- tetragonal MgPt₂ (space group I4₁/amd, No. 141), substitutional zinc on the magnesium site, substitution level 1/8: LDA mean density of states in a window of roughly ±0.4 eV centred on EF 0.489 states/eV per atom
- trigonal In₃Al₅N₆P₂ (space group P3m1, No. 156), neutral antisite aluminum on the indium sublattice (site 2 of 3), 64-atom supercell, elemental reference states: r2SCAN+D3(BJ) energy of formation -2.8 eV
- monoclinic HfZrTiSe₆ (space group Cm, No. 8): optPBE-vdW (remark: doubtful: it includes the strain energy of another functional's geometry) formation energy -1.3 eV/atom
- tetragonal NiAuIn₄(101) slab (space group P4/mmm, No. 123), 7.3-Å-thick slab: AM05 mean density of states in a window of roughly ±0.2 eV centred on EF 0.514 states/eV per atom
- rhombohedral PdNi₇(112̄0) slab (space group R3̄m, No. 166), 5.0-Å-thick slab: PET-OMat-S (machine-learned potential) surface energy γ 2.2 J/m^2
- tetragonal YZr₂Zn (space group P4mm, No. 99): r2SCAN mean density of states in a window of roughly ±0.4 eV centred on EF 1.013 states/eV per atom
- face-centered cubic Rh, substitutional iridium atom, substitution level 1/27: r2SCAN mean density of states in a window of roughly ±0.4 eV centred on EF 1.343 states/eV per atom
- cubic UCo(110) slab (space group I2₁3, No. 199), 4.4-Å-thick slab: r2SCAN (remark: doubtful: the cells may be in different spin or electronic states, so their differences needn't come from the stated change) surface energy γ 1.8 J/m^2
- Sc2CoAs (space group Amm2): r2SCAN+rVV10 mean density of states in a window of roughly ±0.4 eV centred on EF 0.676 states/eV per atom
- MnRhCl6 (space group C2), sheet, 1 layer: PBEsol+SOC maximum site-projected spin moment 3.676 μ_B, maximum absolute m_orb over all atomic sites 0.005 μ_B
- α-quartz SiO₂ (space group P3₂21, No. 154), substitutional cadmium on the silicon site, substitution level 1/18: PBEsol substitutional energy 10.8 eV
- hexagonal V₃InC₂ (space group P6₃/mmc, No. 194), neutral vacancy on the indium sublattice, cell size N_atoms = 48: r2SCAN mean radial shift ⟨Δr⟩ of the defect's first neighbours (negative if inward) 0.002 Å, maximum displacement of a host atom from its unrelaxed position 0.040 Å
- tetragonal TiMo₅Al₂ (space group P4̄m2, No. 115): LDA (remark: doubtful: it includes the strain energy of another functional's geometry) formation energy -0.3 eV/atom
- orthorhombic LaPd (space group Pnma, No. 62): WC mean density of states in a window of roughly ±0.4 eV centred on EF 0.766 states/eV per atom
- trigonal PbGeTeO₆ (space group P312, No. 149): PBEsol bulk elastic modulus 110 GPa
- hexagonal Hf₄AuZnC₂ (space group P6̄m2, No. 187): PET-OMAD-S (machine-learned potential) bulk elastic modulus 139 GPa
- tetragonal Ti₂NbCo(110) slab (space group P4/mmm, No. 123), 8.5-Å-thick slab: r2SCAN workfunction 4.1 eV
- monoclinic CoPtAl₆ (space group Cm, No. 8): PBEsol+DMFT largest lasting magnetic moment of any d shell in the paramagnetic regime 0.634 μ_B, max. d-shell μ_inst 1.555 μ_B, effective mass enhancement 1.459
- hexagonal CoNiAs(101̄0) slab (space group P6̄2m, No. 189), 5.2-Å-thick slab: HSE06 mean density of states in a window of roughly ±0.2 eV centred on EF 0.168 states/eV per atom
- γ-Li₃PS₄, neutral interstitial argon, cell size N_atoms = 32: PBE0 theoretical widest DOS gap near the Fermi level EF 4.505 eV, theoretical energy gap between occupied and unoccupied states 4.505 eV
- cubic W₃Cr(110) slab (space group Fm3̄m, No. 225), 8.7-Å-thick slab: PBEsol (remark: doubtful) mean density of states in a window of roughly ±0.2 eV centred on EF 0.949 states/eV per atom
- trigonal Mg₄Zn₄S₅Se₃ (space group P3m1, No. 156), substitutional tellurium on the selenium site (site 3 of 3), substitution level 1/9: r2SCAN length of lattice vector a 3.989 Å, c 26.20 Å, avg. dopant–NN distance (4 neighbors) 2.694 Å, change in average atomic volume 1.115 %
- monoclinic HfTiS₂Se₂ (space group Pm, No. 6), neutral antisite selenium on the sulfur sublattice (next to 2 Hf and 1 Ti), 24-atom supercell, elemental reference states: PET-OMAD-S (machine-learned potential) (remark: doubtful: it includes the strain energy of another functional's geometry) energy of formation 0.4 eV
- cubic Ba₂CaSeO₆ (space group Fm3̄m, No. 225): SevenNet-l3i5 (machine-learned potential) formation energy -2.1 eV/atom